DFT results

compound, space group, case, functional, fraction of the mode's kinetic energy localized on the defect's P atom, fractional contribution to the mode kinetic energy from a Ga neighbour 2.22 Å away from the P of the defect, fractional contribution to the mode kinetic energy from a Ga neighbour 2.20 Å away from the P of the defect, angle between the c axis and the displacement of the defect P atom [deg]
wurtzite GaN, P63mc, "P on N's site next to a vacancy of N, charge +1, C1 symmetry, local vibrational mode: the 2nd highest of 3, in a phonon gap", r²SCAN, 0.75, 0.12, 0.08, 75